1. anatase TiO2 (I41/amd), vacancy of Ti, net spin 2 μB at charge 0 and 1 μB at charge -1, in a metastable form at charge 0: HISS (remark: one charge is never the lowest (negative U); one vibration describes it poorly; the carrier changes its orbital on the way; such barriers missed their lab check, and real ones can be far lower) classical electron trapping barrier from configuration-coordinate potential energy curves, defect charge 0 before capture 0.09 eV, electron capture barrier from Marcus theory (initial charge state 0) 0.08 eV
2. fluorine-terminated m-ZrO2(-111) with a F surface density of 18.0 nm⁻², reaction Zr* + F* + HCl(g) → ZrCl* + HF(g) at a top Zr atom (originally bonded to 6 F; already out on the surface, 6.4 Å from its lattice site), with surface reconstruction, 1.33 nm² surface cell: r2SCAN+rVV10 (remark: not checked against measurements; the surface has many rebuilt forms, and lower ones may exist; the surface is metastable, as it has a lower form) reaction energy ΔE for taking up the ligand 0.23 eV
3. monoclinic ZrO2 (P21/c), Ru on Zr's site, charge -1, spin 1/2, about C1 symmetry, nucleus: Zr with 7 O at 2.05 to 2.29 Å, 3.33 Å from the atom with the most spin: r2SCAN on HSE06 geometries (remark: not checked against measurements) quadrupole interaction constant eQV_zz/h for zirconium-91 -26.2 MHz
4. rutile GeO2 (P4_2/mnm), substitutional iron on the germanium site, μ_tot(q = 0) = 4 μB, μ_tot(q = -1) = 5 μB, q = 0 in a metastable atomic configuration: HSE06 (remark: from an extrapolated curve; such barriers missed their lab check, and real ones can be far lower) classical activation energy for hole capture at charge -1, from the CC diagram 0.00 eV
5. clean TiN(100), surface Ti atom (bonded to 5 N, and to O of the adsorbate; 0.2 Å above the adsorbate-free surface's top heavy atom) beside the adsorbed product of the step MeOH → OMe* + H* (MeOH dissociates at a bond to H), adsorbed at an areal density of 0.86/nm²: RPBE ΔSCF on r2SCAN+rVV10 geometries (remark: its lab check passed, but had no case like this; the program warned about the relaxation's electronic state; the product may have lower forms) Ti 2p3/2 BE shift from the substrate signal 0.77 eV
6. La in place of Zr paired with a vacancy of O at the 180° domain wall on (100) in polar orthorhombic (Pca21) ZrO2, with the tetragonal pattern reversed and the polar layers in register, charge +1, defect at (0, 0, 0) and (-0.25, -0.25, 0.25) of the non-polar parent's cell, 3-fold O site, one defect per 51 Å² of wall: PBEsol on r2SCAN+rVV10 geometries (remark: not checked against measurements; a lower state, in which the wall leaves or distant rows reverse, isn't counted; the wall slides freely from some places; the wall is held partway through a step, so it depends on the defects' spacing; uncorrected for its images' field, which can attract the wall) binding energy of the defect to the domain wall, positive for attraction 0.940 eV
7. InN, oxygen in an interstitial position, charge state +1, 1 unpaired electron, free-carrier scattering neglected, defect concentration 1×10²⁰ cm⁻³, directionally averaged: HSE06 (partly with r2SCAN force constants) + T-matrix and Boltzmann transport (remark: the same calculation in r2SCAN missed its lab check on dopants that give free carriers; the defect's scattering is probably a little low; leaves out scattering by the defect's spin or reorientation; from a small supercell, whose images affect the defect strongly; rough, as an atom is too loosely held to be harmonic) lattice thermal conductivity reduction at 300 K 50 %, added lattice thermal resistivity Δ(1/κL) at 300 K 7.7 m K/kW
8. alpha-quartz SiO2 (P3221), Ge on Si's site next to interstitial F, in its lowest form at each charge: r2SCAN (remark: not checked against measurements) transition level ε(0/1-) measured from the VBM 1.08 eV, pressure coefficient of ε(0/-1) − EV 62 meV/GPa, linear pressure coefficient of E_CBM − ε(0/-1) 32 meV/GPa
9. amorphous SiO2 with one OH group to six Si (modelled as Si36O75H6), reaction Si-OH + H2S → Si-SH + H2O of one molecule with one Si-OH bond, at one 1.61 Å bond picked as typical, with the attacked Si bonded to 4 O, and the leaving O to 1 H and 1 Si at an angle of 120° to the bond: rev-vdW-DF2 on r2SCAN+rVV10 geometries (remark: the same calculation in r2SCAN+rVV10 missed its lab check on reaction energies; the glass is a bond-switching model) ΔE_rxn (vs. free molecule + empty glass, by-product removed to the gas phase, negative = favourable) 0.64 eV
10. hydroxylated wurtzite ZnO(0001), with 5.6 bridging OH per nm², surface Zn atom (bonded to 3 O, and to Cl of the adsorbate; 1.4 Å below the adsorbate-free surface's top heavy atom; one of 2 alike) beside reacted HCl (split into Cl (on Zn) and H (on O)), coverage 0.92 per nm²: r2SCAN on r2SCAN+rVV10 geometries (remark: the slab has an unscreened polarization field; other products may be lower) Zn Bader charge (ground state) 1.24 e, Bader atomic charge q(Zn) in the core-hole final state, hole charge counted 1.81 e, range (max − min) of Zn 2p3/2 shifts over like atoms in the initial-state approximation 0.16 eV
11. a-GaZnO (Ga:Zn = 1:5), Ga atom (neighbours O at 1.86, 1.91 and 1.93 Å; nearest metal Zn at 3.02 Å; 1.8 Å from the defect) with the most spin in its sphere at an O vacancy holding one H (charge 0; as H on metal; the missing O was bonded to 1 Ga and 2 Zn; nearest metals Ga at 1.8 Å, Zn at 1.9 Å, Zn at 1.9 Å, Zn at 3.2 Å and Zn at 3.3 Å): LAK on r2SCAN geometries (remark: not checked against measurements; a learned potential made the glass; it may ionize in a larger cell; the isotropic part lacks core polarization; this form is never the stable one in HSE06) ⁶⁹Ga isotropic hyperfine coupling constant 3625 MHz, ⁶⁹Ga principal HFCC (smallest in magnitude) 3551 MHz, ⁶⁹Ga hyperfine coupling Ayy (intermediate-magnitude principal value) 3553 MHz, principal ⁶⁹Ga HFCC (largest in magnitude) 3772 MHz
12. Al2Cu (I4/mcm), vacancy-mediated calcium diffusion, substituting for Al, as a complex with a vacant Al site: optB86b-vdW on r2SCAN geometries (remark: not checked against measurements) binding energy of the solute–vacancy pair (positive values mean binding) 1.38 eV
13. beta-Ga2O3, substitutional erbium on the gallium site, charge-neutral, on the Ga(oct) sublattice: PBEsol (partly with r2SCAN force constants) + T-matrix (remark: not checked against measurements) lowest phonon scattering resonance frequency (sharp or broad) from phase-shift analysis 1.9 THz
14. intermediate in the aqueous cleavage of the Si-C bond of SiF3-C6H5 (a cluster model of a low-k film, as made or after a plasma) by water, 3 further explicit waters, in pure water, associative path; at this point: adduct: ωB97M-V/SMD//B3LYP-D4 WBI of the Si–C bond to the leaving group 0.73, IAO charge on the central Si atom 1.95 e, intrinsic atomic orbital (IAO) charge of the departing carbon -0.45 e, Si-O WBO (newly formed bond) 0.39
15. dissociation of adsorbed HCOOH into adsorbed HCOO and H on Ir(111) at an EtCp precoverage of 1.2 nm⁻², in-plane cell area 1.61 nm²: rev-vdW-DF2 (remark: this method missed its lab check on clean surfaces' barriers; any barrier to entering the layer is left out) transition-state level on the energy profile, with the gas-phase reactant as zero -0.47 eV
16. amorphous-phase ZnSnO3, reaction Sn-O + NH3 → Sn-NH2 + H-O of one molecule with one Sn-O bond, single site picked for low TS energy, d(Sn–O) = 1.96 Å, attacked Sn coordination 5 O, leaving O coordination 1 Sn + 2 Zn, angles to the bond at that O = 110°, 112°: transition-state theory on r2SCAN+rVV10 (remark: not checked against measurements; a learned potential made the glass; other bonds change too; rough, as the saddle's unstable mode wasn't resolved; the attacked bond doesn't fully break; a higher saddle may lie on the way; no tunnelling or back reaction) lg A at 25 °C (prefactor A in s⁻¹, incl. ZPVE contribution) 14.3, lg A at 400 °C (prefactor A in s⁻¹, incl. ZPVE contribution) 13.6, lg A at 900 °C (prefactor A in s⁻¹, incl. ZPVE contribution) 13.4
17. HfO2 (Pca2_1), complex formed by substitutional carbon on the oxygen site and substitutional magnesium on the hafnium site, charge +1, spin 1/2, on the O site with 3 Hf at a mean 2.10 Å, about C1 symmetry, nucleus: O with 4 Hf at 2.09 to 2.29 Å, 2.59 Å from the atom with the most spin: HSE06 (remark: the electron may be partly the host's own) oxygen-17 hyperfine interaction tensor eigenvalue closest to zero -6.02 MHz, ¹⁷O principal hyperfine coupling constant (middle by magnitude) -6.10 MHz, ¹⁷O A-tensor eigenvalue of largest magnitude -16.1 MHz, core-polarisation term of the isotropic ¹⁷O HFCC 2.21 MHz
18. the reaction MoBr4* + SiH3* → MoBr3* + SiH3Br* on Mo/Si-terminated tetragonal MoSi2(110): optB88-vdW//rev-vdW-DF2 (remark: the same calculation in rev-vdW-DF2 missed its lab check) ΔE‡ from the separately adsorbed reactants 0.68 eV
19. hexagonal La2O3 (P-3m1), Fe on La's site, net spin 6 μB at charge +1 and 5 μB at charge 0: r2SCAN (remark: the spin is unsure; such values missed their lab check) effective vibrational energy ħΩ of the charge +1 state along the +1/0 configuration coordinate 17 meV, ΔE_rel at q = 0, initial geometry q = +1 0.87 eV, Huang-Rhys parameter for charge state 0, from the relaxed geometry of charge state +1 29, effective vibrational energy ħΩ of the charge 0 state along the +1/0 configuration coordinate 23 meV, PL FWHM (0 K, electron capture, initial charge +1) 0.45 eV
20. In2O3 with an amorphous structure, In atom (bonded to 4 O; 2.78 Å from the defect) at interstitial H (charge -1; as H on metal; nearest metals In at 1.9 Å, In at 2.8 Å, In at 2.8 Å, In at 3.1 Å and In at 3.5 Å): r2SCAN (remark: such values missed their lab check, which had only other elements; a learned potential made the glass; usually not the lowest form at this charge; the sign means little, as η is near 1) indium-115 quadrupolar coupling C_Q -289 MHz, ηQ 0.90
21. zinc and molybdenum co-doped zinc blende AlN, 25 at.% Zn and 8.33 at.% Mo on the cation sublattice, σ = 0, single SQS configuration, Al32Zn12Mo4N48: r2SCAN+rVV10 ECN of N 3.8, d_mean(N), bond length 1.909 angstrom
22. clean InP(110), Cl atom (in ClH2Si; bonded to Si) of reacted SiH2Cl2 (split into ClH2Si (on P) and Cl (on In)), adsorbed at an areal density of 0.68/nm²: r2SCAN ΔSCF on r2SCAN+rVV10 geometries (remark: not checked against measurements; other products may be lower) chemical shift ΔEb of the chlorine 2p3/2 binding energy relative to chlorine bonded to silicon in SiH2Cl2 vapour -1.54 eV, initial-state term of ΔEB(Cl 2p3/2) relative to Cl attached to Si in SiH2Cl2 gas 0.54 eV, final-state effect on the Cl 2p3/2 core-electron binding energy shift from Cl bonded to Si in gaseous SiH2Cl2 -2.08 eV
23. Mn diffusion along the coherent interface of Cu(111) with two sheets of h-BN, matched at 1:1 surface cells, rotated by 0°, BN strained by 0.7% and 0.7%: RPBE+D4 (remark: the same calculation in r2SCAN missed its lab check; an idealized interface) relative stability of substitutional Mn (energy above the lowest-energy Mn state there) 0.00 eV, relative energy of the substitutional Mn–vacancy pair on Cu sites, referenced to the most stable Mn state there 1.15 eV, energy difference between the Mn interstitial or interstitialcy and the most stable state of Mn there 1.45 eV
24. HfB2 (P6/mmm), vacancy-mediated lithium diffusion, substituting for Hf, as a complex with a vacant Hf site: PBEsol on r2SCAN geometries (remark: not checked against measurements; may not be converged with the cell's size) binding energy of the solute–vacancy pair (positive values mean binding) -0.57 eV
25. a-In–Ga–Zn–O with cation ratio In:Ga:Zn = 1:2:1, O atom (bonded to 2 Ga and 1 Zn; 3.68 Å from the defect) at interstitial H (charge +1; as a hydroxyl; nearest metals Ga at 2.5 Å, Ga at 2.5 Å, Zn at 2.9 Å, In at 3.0 Å and In at 4.0 Å): HSE06 on r2SCAN geometries (remark: such values missed their lab check; a learned potential made the glass; includes a lasting rearrangement of the glass) ¹⁷O quadrupolar coupling constant C_Q 5.38 MHz
26. TiRu (Pm-3m), substitutional chromium on the ruthenium site, chemical potentials bounded by the elemental phases or spontaneous vacancy formation, competing compounds not considered: r2SCAN (remark: not checked against measurements) solution energy of Cr under Ru-rich conditions, relative to bulk Cr 1.61 eV, solution energy of Cr under Ti-rich conditions, relative to bulk Cr -0.08 eV
27. a Ge dangling bond (backed by three Ge) with added OH near the interface of HfO2 on Ge(001), 0.4 Å into the Ge from interface 1, the upper (001) face of Ge against HfO2: HSE06 (remark: one site in one model; shallow levels aren't counted; a lower structure may be missing; the passivant also bonds to other atoms; includes a wider rearrangement of the stack) single stable charge state over the full range of EF in the Ge gap 0.00 e
28. Cd-doped GaAlAs2 (P-4m2, 3.12% of Al sites substituted, 3.4×10²⁰ cm⁻³), ordered alloy supercell, periodic charge-neutral doping, pristine r2SCAN lattice constants, SOC not included: TASK on r2SCAN geometries (remark: not checked against measurements) doping-induced valence band edge shift (aligned at the host cores) 0.109 eV, Bloch spectral weight of the VB edge 82 %, atom-projected weight of Cd at the valence band edge EV 3.9 %, shift of the conduction band minimum on doping, referenced to the host atomic cores 0.024 eV, conduction-band-edge spectral weight after doping 99 %, cadmium character of the conduction band edge 0.1 %
29. theta-Al2O3 (C2/m), Hf on Al's site next to a vacancy of Al, in its lowest form at each charge: DD-r2SCAN (remark: its two charges lie on unlike sites or axes; not checked against measurements) transition level ε(1-/2-) measured from the VBM 3.27 eV, pressure coefficient of ε(-1/-2) − EV -19 meV/GPa, linear pressure coefficient of E_CBM − ε(-1/-2) 64 meV/GPa
30. GaAs, complex formed by an arsenic-on-gallium antisite defect and substitutional beryllium on the gallium site, ground-state configuration in each charge state: r2SCAN transition level ε(0/1-) measured from the VBM 0.80 eV, pressure coefficient of ε(0/-1) − EV 21 meV/GPa, linear pressure coefficient of E_CBM − ε(0/-1) 89 meV/GPa
31. a-In–Ga–Zn–O with cation ratio In:Ga:Zn = 1:1:2, Ga atom (bonded to 4 O; 3.98 Å from the defect) at interstitial H (charge +1; as a hydroxyl; nearest metals Zn at 2.4 Å, Zn at 2.6 Å, Zn at 2.8 Å, Ga at 2.9 Å and In at 3.0 Å): LAK on r2SCAN geometries (remark: such values missed their lab check; a learned potential made the glass; includes a lasting rearrangement of the glass) ⁷¹Ga C_Q 11.6 MHz
32. intermediate in the aqueous cleavage of the Ga-O bond of Ga(OH)2(H2O)-OZn(OH)(H2O)2 (a cluster model of an oxide of In, Ga, Zn or Sn, such as IGZO or ITO) by HCl, 3 further explicit waters, etchant at 1 mol/L, its parts already together, a path on which the metal first binds the new group; at this point: with the bond whole and a new group other than water on the metal: ωB97M-V/SMD//B3LYP-D4 WBI of the Ga–O bond to the leaving group 0.47, Ga-Cl WBO (newly formed bond) 0.45